First-principles data

formula & symmetry & case & functional & work function φ [eV] \\
\hline
BaIr2 & P4332 & (001) surface, 5.0 Å film & GGA-PBEsol & 3.26 \\
HfIr$_2$In(100) & I4/mmm, #139 & 4.3 Å thick & r²SCAN & 4.34 \\
MgScZr2 & P4mm & (110) surface, 11.1 Å film & MVS & 3.52 \\
BaRu2O6 & Pbam & (100) surface, 6.0 Å film & SCAN+rVV10 & 4.22 \\